DFT results

Within DFT-PBEsol, site-exchange disorder in YSi (Cmcm, orthorhombic) (LRO parameter 0.75, ordered = 1, random = 0) (remark: the lattice partly rebuilt itself on relaxing; a cell changed shape, which a film might not allow) is found to have a typical spacing from one silicon atom to the closest other silicon atom of 2.44 Å, a typical dNN(Si→Y) of 2.87 Å and a typical spacing from one yttrium atom to the closest other yttrium atom of 3.39 Å. Within TASK on r²SCAN geometries, BP (F-43m) with C on 3.12% of the P sites (1.3×10²¹ cm⁻³) (periodic array of neutral dopants, at the undoped r2SCAN lattice, no spin-orbit coupling) (remark: not checked against measurements) is found to have a hole Fermi energy measured down from the top of the valence band of 0.398 eV and a depth of EF below the CB edge of 1.875 eV. Within DFT (r2SCAN), a Ga atom (bonded to 4 O; to 5 O without the defect; 1.93 Å from the defect) at an O vacancy (charge +2; the missing O was bonded to 3 Ga; nearest metals Ga at 1.8 Å, Ga at 1.9 Å, Ga at 2.6 Å, Ga at 3.2 Å and Ga at 3.3 Å) in a-Ga-Zn-O (cation ratio Ga:Zn = 5:1) (remark: such values missed their lab check; a learned potential made the glass; includes a lasting rearrangement of the glass) is found to have a ⁷¹Ga quadrupolar coupling constant C_Q of 17.4 MHz and an asymmetry ηQ of the quadrupole coupling tensor of 0.81. An O atom (neighbours Ga at 1.85 Å (which has 4 O), Ga at 1.88 Å (5 O), In at 2.30 Å (6 O), In at 2.44 Å (6 O)) in a-In-Ga-O (cation ratio In:Ga = 3:1) (quenched, defect-free, sample ID 8, 1 eV broadening applied, energy calibrant: measured ZnO peak) was studied in r²SCAN with half a core hole (remark: not checked against measurements; a learned potential made the glass), where its oxygen K-edge photoabsorption cross section at peak 1 of 4 equals 1.13 Mb, its cross section at the 2nd of 4 maxima in the O K-edge NEXAFS equals 0.87 Mb, its σ_abs at the 3rd of 4 O K-edge peaks equals 1.08 Mb and its σ_peak (O K-edge, peak 4 of 4) equals 0.49 Mb. A C atom (in C2H3O2; bonded to 3 H and C) of the adsorbed product of the step OH* + AcOH → OAc* + H2O on hydroxylated hexagonal La2O3(0001), with 10.0 OH per nm² (coverage 0.83 per nm²) was studied in r²SCAN ΔSCF on r²SCAN+rVV10 geometries (remark: its lab check passed, but had no case like this; one of several forms of this termination; the surface is metastable, as it has a lower form; the product may have lower forms; a little less sure, as it converged slowly), where its binding energy Eb of the carbon 1s level with respect to the vacuum level of the surface without adsorbates (calibrated to one measured line) equals 289.76 eV. The Zn(Al)-F(O) associate in α-Al2O3 (charge +1, spin 1/2, about C1 symmetry, nucleus: Zn with 4 O at 1.88 to 2.17 Å, part of the defect, 2.4 Å from the atom with the most spin) was studied in hybrid DFT (HSE06) (remark: the isotropic part lacks core polarization), where its ⁶⁷Zn principal hyperfine coupling constant (smallest in magnitude) equals -14.7 MHz, its principal component of A(⁶⁷Zn) with the second-largest absolute value equals -20.5 MHz and its ⁶⁷Zn A-tensor principal value (largest by magnitude) equals -27.1 MHz. The ligand transfer F* + CH3OH → OCH3* + HF, which hands OCH3 to a top Ga atom (originally bonded to 3 F and 2 O) on fluorinated β-Ga2O3(010) with 11.6 F/nm² (1.37 nm² supercell) was studied in transition-state theory on HSE06-D3(BJ)//r²SCAN+rVV10 (remark: r2SCAN+rVV10 missed its lab check on barriers; the products lie above the transition state; the surface is metastable, as it has a lower form), where its log10 of the surface reaction rate constant in s⁻¹ at 150 °C, from the adsorbed state equals -0.3, its log10 of the surface reaction rate constant in s⁻¹ at 250 °C, from the adsorbed state equals 2.3 and its log10 of the surface reaction rate constant in s⁻¹ at 350 °C, from the adsorbed state equals 4.1. A Se(C) center in 4H-SiC (4H polytype, charge +1, spin 1/2, on the hexagonal site of C, about Cs symmetry, nucleus: Si with 3 C at 1.84 Å and 1 Se at 2.35 Å, with the most spin) was studied in PBEsol on HSE06 geometries, where its integrated spin magnetization in the atom's Voronoi volume equals 0.197 electrons. F on O's site next to La on Zr's site in HfZrO4 (Pc) (polar orthorhombic phase, Hf and Zr in alternate (001) planes, charge -1, spin 1/2, on the O site with 1 Hf and 2 Zr at a mean 2.11 Å, about C1 symmetry, nucleus: Zr with 6 O at 2.11 to 2.42 Å and 1 F at 2.17 Å, with the most spin) was studied in hybrid DFT (HSE06) (remark: hardly checked against measurements for such a metal; this charge is never the stable one; much of the isotropic part may be the PAW potential's error; the isotropic part is numerically unsure by about 3 MHz; the orbital term is left out, and may be large; the isotropic part lacks core polarization), where its isotropic component of the ⁹¹Zr hyperfine tensor equals 83.0 MHz. Within r²SCAN on r²SCAN+rVV10 geometries, a Mo atom (bonded to 2 O and 2 Cl, and to O of the surface) of intact adsorbed MoO2Cl2 on clean In2O3(111) (bixbyite, space group Ia-3) (coverage = 0.56/nm2) (remark: at best metastable, as a reacted form is lower) is found to have a net Bader charge of the molybdenum atom in the ground state of 2.54 e. Within DFT-PBEsol, Ga diffusion in the fcc Cu matrix, away from grain boundaries (remark: the same calculation in r2SCAN missed its lab check) is found to have an Ea (diffusion, incl. any defect formation) of 1.97 eV. a Si vacancy with added 4 H near the interface of amorphous SiO2 on amorphous InGaZnO4 (1.8 Å into the amorphous SiO2 from interface 1) was studied in DFT (r2SCAN) (remark: one site in one model; includes a wider rearrangement of the stack; not checked against measurements), where its reaction energy for defect passivation using H2 molecules as source or sink of atoms, Fermi level at the middle of the amorphous InGaZnO4 band gap (exothermic negative) equals -8.44 eV.